Computed values

Cu4Pd2AuSn (space group Amm2, no. 38) | mBEEF (remark: doubtful: it includes the strain energy of another functional's geometry) | mixing enthalpy with respect to P-6m2 Cu6AuSn and P-6m2 Pd6AuSn: -83.16 meV atom⁻¹
CuPd5AuSn (space group Amm2, no. 38) | mBEEF (remark: doubtful: it includes the strain energy of another functional's geometry) | mixing enthalpy with respect to P-6m2 Cu6AuSn and P-6m2 Pd6AuSn: -55.21 meV atom⁻¹